[r²SCAN+rVV10] adsorbate-free (111) surface of CoSi2 whose outermost trilayer is Si-Co-Si, reaction MoO2Cl2 → MoO2Cl* + Cl* at a full inhibitor layer of butanethiol (bound by BuSH → C4H9S* + H*; 3.6 per nm²), less one molecule per cell,, lateral cell area: 1.10 nm²: transition-state Mo–Cl distance (reacting atoms) = 2.88 Å, transition-state Mo–Si distance (reacting atoms) = 3.25 Å, transition-state Cl–Si distance (reacting atoms) = 3.16 Å